Compound; Space group; System; Theory; Result
zirconium tantalum carbide Zr3Ta4C7; P1, No. 1; -; HSE; density of states within about 0.4 eV of the Fermi level 0.221 states/eV per atom
Nb2CuSn intermetallic; P4/mmm, No. 123; neutral V_{Sn}, 32-atom cell; PBEsol+SOC; density of states within about 0.4 eV of the Fermi level 0.616 states/eV per atom
Au3Ag2In3 intermetallic; C2/m, No. 12; neutral Au_{In} (next to 3 Ag, 5 Au and 2 In), 24-atom cell; HSE; density of states within about 0.4 eV of the Fermi level 0.276 states/eV per atom
VTaO4; I-4m2; Ti substituting for V, 1 in 5; r2SCAN+rVV10; "density of states within about 0.4 eV of the Fermi level 0.173 states/eV per atom; spin polarisation near the Fermi level 79.56 %; net spin moment of the cell 8.799 μB; largest spin moment on one atom 1.751 μB"
pašavaite (Pd3Pb2Te2); -; -; SCAN; density of states within about 0.4 eV of the Fermi level 0.310 states/eV per atom
SrAu3Sn2 intermetallic; C2/m, No. 12; -; HISS; density of states within about 0.4 eV of the Fermi level 0.253 states/eV per atom
niobium gallium nitride Nb2GaN; P63/mmc, No. 194; Zn_{Ga}, 12.5% Zn; GGA-PBEsol; density of states within about 0.4 eV of the Fermi level 0.490 states/eV per atom
IrCo14Pt intermetallic; P4/mmm, No. 123; neutral V_{Co} (site 1 of 5), 32-atom cell; GGA-PBEsol; "density of states within about 0.4 eV of the Fermi level 1.255 states/eV per atom; spin polarisation near the Fermi level -47.96 %; net spin moment of the cell 46.03 μB; largest spin moment on one atom 1.747 μB"
scandium platinum germanide Sc2Pt5Ge; Pbam, No. 55; -; r2SCAN+D3(BJ); density of states within about 0.4 eV of the Fermi level 0.539 states/eV per atom
Ni6GeTe2; I4mm, No. 107; -; r²SCAN; density of states within about 0.4 eV of the Fermi level 0.651 states/eV per atom
magnesium titanium aluminum sulfide Mg2Ti3AlS8; R-3m, No. 166; -; vdW-DF-cx; "density of states within about 0.4 eV of the Fermi level 0.604 states/eV per atom; spin polarisation near the Fermi level 56.46 %; largest spin moment on one atom 0.752 μB"
manganese silver bismuth oxide Mn2Ag13Bi6O18; R3m, No. 160; far pair; HSE; "density of states within about 0.4 eV of the Fermi level 0.001 states/eV per atom; net spin moment of the cell 7 μB; largest spin moment on one atom 4.090 μB"